Task: estimate the r2SCAN+rVV10 result for MnRhCl6 [C2].
Answer: formation energy -1.15 eV atom⁻¹